Computed values

Crystal	Space group	Case	Functional	Remark	Calculated electronic band gap [eV]
C8H9FN2O3	P-1	-	HSE03+SOC	-	4.0
tetragonal AuCoBa2N	P4/mmm	(001) in-plane biaxial strain of +0.5%	DFT-PBEsol	-	0.0
Ba6Tc2N6O	R-3	-	MS-PBEl	-	0.0
orthorhombic Al2InAs3	Imm2	+2% strain applied along the [001] axis	DFT (LDA)	-	0.8
trigonal WTiNb2C4	P3m1	-	hybrid DFT (HSE06)	-	0.0
monoclinic ZnN6	C2	ε_biax = +2.4% in the (010) plane, all other strains zero	hybrid DFT (HSE06)	-	5.2
triclinic C6H16O14	P-1	external pressure of 2 GPa	DSH	-	9.4
trigonal Bi3CuAg8	P3m1	-	DFT (r2SCAN)	-	0.0
hexagonal ordered Mg0.5Zn0.5Se	P-6m2	-	HSE03	-	0.8
cubic CdNi4Hf	F-43m	-	AM05	-	0.0
Ge4SiC5	Cm	-	DFT (r2SCAN)	-	0.0
trigonal Mn2ScBa3O9	P-3m1	-	hybrid DFT (HSE06)	not the ground state	0.0